Simulation summary

| Crystal | Symmetry | Case | Functional | P-wave modulus (AMSET input) [GPa] |
|---|---|---|---|---|
| λ-LaBO$_3$ | - | - | strained cells' stresses (r2SCAN) | 181 |
| orthorhombic KAlSb$_4$ | No. 62 | temperature: 600, bands: hse06, carriers: electrons, doping: 19 | strained cells' stresses (r2SCAN+rVV10) | 50 |
| tetragonal MgZnTe$_2$ | No. 115 | - | strained cells' stresses (r2SCAN+rVV10) | 68 |
| orthorhombic Zn$_3$SeS$_2$ | No. 43 | - | strained cells' stresses (r2SCAN+rVV10) | 121 |
| orthorhombic CuAlSeS | No. 24 | - | strained cells' stresses (r2SCAN) | 126 |
| Na2Ga2GeS6 | Fdd2 | - | strained cells' stresses (r2SCAN) | 42 |
| Ga2GeTe | I-42d | - | strained cells' stresses (r2SCAN+rVV10) | 101 |
| CuAu-ordered GaAlN$_2$ | No. 115 | temperature: 300, carriers: electrons, doping: 19 | r2SCAN | 366 |
| monoclinic Au$_2$TeS | No. 8 | - | strained cells' stresses (r2SCAN) | 35 |
| nadorite (PbSbO$_2$Cl) | - | - | strained cells' stresses (r2SCAN+rVV10) | 101 |
| monoclinic YSc$_3$S$_6$ | No. 11 | - | strained cells' stresses (r2SCAN+rVV10) | 145 |
| orthorhombic LiZn$_2$F$_5$ | No. 63 | - | strained cells' stresses (r2SCAN) | 106 |
| alpha-BiB3O6 | C2 | - | strained cells' stresses (r2SCAN) | 94 |
| rock-salt MgS | - | - | strained cells' stresses (r2SCAN) | 157 |
| monoclinic Li$_5$BiS$_4$ | No. 10 | temperature: 900, bands: hse06, carriers: electrons, doping: 19 | strained cells' stresses (r2SCAN) | 82 |
| rhombohedral CdAlAsSe | No. 160 | - | strained cells' stresses (r2SCAN+rVV10) | 102 |